Formula & Space group & Method & m$_{e}$* [m_0] \\
\hline
Al$_{3}$P$_{2}$As & P3m1, trigonal & DFT (PBEsol) & 0.32 \\